Calculated properties

- spinel MnIn2O4, -0.75% isotropic strain within the (001) plane: PBE+U total magnetic moment per atom 0.00 μ_B/atom
- EuCrSi3 in P63mc: PBE+U largest single-site spin moment (m_max) 6.660 Bohr magnetons